DFT results

trigonal CuFe5Se6 (space group P-3m1, no. 164), uniaxially strained by -2% along [11-20] by DFT-PBEsol → average transverse strain 1.439 %